We ran PBEsol+D3 on a sheet of InAlCl6 in C2 (3 layers) and found that its electron affinity is 3.89 eV.